First-principles data

B3LYP-D4/C-PCM with no outer waters predicts that the aqueous species VO2(C4H4O6)(H2O)⁻ (distorted trigonal bipyramidal, singlet, ligand bound by 1 alcohol O and 1 carboxyl O, protonated at alcohol O and carboxyl O; ligand, in any protonation state: L-tartrate) has a bond length from V to the ligand's alcohol O of 1.903 Å, a V-O(carboxy) bond length of 1.974 Å, a vanadium–oxo bond distance of 1.626 Å and a r(V–O_water) of 2.126 Å.
B3LYP-D4/C-PCM with no outer waters predicts that VO(C6H7O7)(OH)(H2O)⁺ (aq) (distorted octahedral, singlet, ligand bound by 1 alcohol O and 2 carboxyl O, protonated at carboxyl O ×3; ligand, in any protonation state: citrate) has a bond length from V to the ligand's alcohol O of 1.802 Å, a min. V–O bond length (ligand carboxyl O) of 2.098 Å, a largest distance from V to a coordinated carboxyl O atom of 2.375 Å, a vanadium–oxo bond distance of 1.569 Å, a V–OH bond length of 1.779 Å and a r(V–O_water) of 2.057 Å.